First-principles data

Formula; Space group; Case; Theory; Remark; Result
Sc₄InAl₂N₇; Cm; V_{Sc}⁰ center (site 2 of 4), 42-atom host supercell, chemical potentials taken from the elemental phases; PET-OMat-S (machine-learned potential); -; defect formation energy 8.5 eV
TaCoSi; Pnma; Ti_{Ta} center, on 1 of 8 sublattice sites; PBEsol; -; substitution energy E_sub -0.3 eV
TiMo₂Al₂; -; (100) film, slab thickness of about 10 Å, indexed in the ordered cell, Al atoms nearest the surface replaced with Ge; HISS; -; density of states within about 0.2 eV of the Fermi energy 0.442 states/eV per atom
CsAg₃F₆; P1; Hg_{Ag} center (site 1 of 3), on 1 of 9 sublattice sites; PBEsol; -; "calculated maximum gap around the Fermi energy 1.007 eV; calculated E_LUMO − E_HOMO 0.000 eV"
Mn₂Pd₆Ag; C2/m; (100) surface, film 8.2 angstroms in thickness; MACE-MPA-0 (machine-learned potential); not the ground state; surface energy γ 1.6 J m-2
Sc₂FePt; Fm3̄m; Al_{Fe} center, on 1 of 8 sublattice sites; HSE06; -; "density of states within about 0.4 eV of the Fermi energy 0.435 states/eV per atom; spin polarisation in the vicinity of the Fermi level -11.63 %; maximum site-projected spin moment 1.807 μ_B"
RbKSb₂S₄; C2; (100) surface, film 15.2 angstroms in thickness; r2SCAN; -; CBM depth below vacuum 2.6 eV
Ga3AlP2Sb2; P3m1; (11-20) surface, 4.1 Å film; r2SCAN; -; surface energy γ 0.4 J m-2
Hf₅TiN₅; C2/m; (100) surface, film 14.1 angstroms in thickness; r2SCAN; -; density of states within about 0.2 eV of the Fermi energy 0.413 states/eV per atom
A15 Cr₃Rh; Pm3̄n; Ca_{Cr} center, on 1 of 24 sublattice sites; PBEsol; doubtful; "density of states within about 0.4 eV of the Fermi energy 1.387 states/eV per atom; spin polarisation in the vicinity of the Fermi level 0.83 %; total magnetic moment per cell 1.817 μ_B; maximum site-projected spin moment 1.117 μ_B"
Zr2Ni3Sn2; R3m; (11-20) surface, 8.7 Å film; r2SCAN; -; surface energy γ 1.7 J m-2
TiMo₂GaC₂; P6₃/mmc; Zn_{Ga} center, on 1 of 8 sublattice sites; HISS; -; density of states within about 0.4 eV of the Fermi energy 0.318 states/eV per atom
RhCo₅Ni; R3m; -; PBEsol; -; magnetic moment 1.4 μ_B/atom
Y3RhPd2Sn3; P31m; Ge substituting for Sn, 1 in 9; r2SCAN+SOC; -; density of states within about 0.4 eV of the Fermi energy 0.343 states/eV per atom
PuRu₂Si₂; I4/mmm; Ge_{Si} center, on 1 of 10 sublattice sites; PET-OMat-S (machine-learned potential); -; substitution energy E_sub 0.7 eV
YPt5Pd2; Pbam; Au substituting for Pd, 1 in 8; PBEsol; -; substitution energy E_sub 0.2 eV
NaBiTi2O6; P4mm; neutral Ti vacancy, 40-atom cell, from the pure elements; WC; doubtful: it includes the strain energy of another functional's geometry; defect formation energy 12.1 eV
ScIrGa₂; Cmcm; (110) surface, film 7.7 angstroms in thickness; rev-vdW-DF2; -; density of states within about 0.2 eV of the Fermi energy 0.599 states/eV per atom
TaAs2; C2/m; (010) surface, 10.1 Å film; MS0; -; work function 4.5 eV
SrPdIn; P6̄m2; V_{Sr}⁰ center, 36-atom supercell; PBEsol; -; density of states within about 0.4 eV of the Fermi energy 0.623 states/eV per atom
Hg₃Zn₂Se₂Te₃; Cm; (010) surface, film 4.3 angstroms in thickness; PBEsol; -; CBM depth below vacuum 3.7 eV
Ta₃Ir₃RuAl; I4/mmm; -; r2SCAN; -; volume 15 A^3/atom
In₄AlAs₂Sb₃; Imm2; (100) surface, film 6.6 angstroms in thickness; EV93; -; CBM depth below vacuum 4.1 eV
BaMg₂Ge₂; I4/mmm; (100) surface, film 6.9 angstroms in thickness; r2SCAN+SOC; -; density of states within about 0.2 eV of the Fermi energy 0.489 states/eV per atom